[r2SCAN meta-GGA] WHfSi₂ (tungsten hafnium silicide) [Imm2]: E_form = -0.2 eV/atom
[MS-B86bl] Ni-Cu compound NiCu₃ [I4/mmm]: E_form = 0.0 eV/atom
[DFT-LDA] RuZn₂Ge (ruthenium zinc germanide) [P6₃/mmc] (remark: doubtful: it includes the strain energy of another functional's geometry): E_form = -0.1 eV/atom
[HSE06 hybrid DFT] W-Pt-Ni compound WPt₂Ni [Pmmm]: E_form = -0.2 eV/atom
[GGA-PBEsol] CuAlSeTe [Cc]: E_form = -0.4 eV/atom
[r2SCAN meta-GGA] NbW3 [Fm-3m]: E_form = -0.1 eV/atom
[r2SCAN+D3(BJ)] AgHg2GaSe4 [I-42m]: E_form = -0.4 eV/atom
[AM05] WMoTiC₃ (tungsten molybdenum titanium carbide) [P-6]: E_form = -0.1 eV/atom
[AM05] Sc₆As₂PS₃ [C2/m] (remark: doubtful: it includes the strain energy of another functional's geometry): E_form = -1.7 eV/atom
[HSE06 hybrid DFT] Cs2AlH5 [P4/mmm]: E_form = -0.3 eV/atom
[GGA-PBEsol] Eu₄MgSe₂Te₃ [R3m]: E_form = -1.7 eV/atom
[r2SCAN+rVV10] Fr₂NaTl₃Cl₆ (francium sodium thallium chloride) [Amm2]: E_form = -1.6 eV/atom
[r2SCAN meta-GGA] Y2SnSe4 [C2/m]: E_form = -1.6 eV/atom
[optB86b-vdW] PbGe₂Br₆ [C2/m] (remark: doubtful: it includes the strain energy of another functional's geometry): E_form = -0.8 eV/atom
[HSE06 hybrid DFT] Y-Fe-Al compound YFeAl₂ [Cmcm]: E_form = -0.3 eV/atom
[DFT-LDA] tellurium dioxide [Ima2] (remark: doubtful: it includes the strain energy of another functional's geometry): E_form = -1.3 eV/atom; vs observed: TeO2 (P41212): formation enthalpy -323.6 kJ/mol, or -1.118 eV/atom (298 K)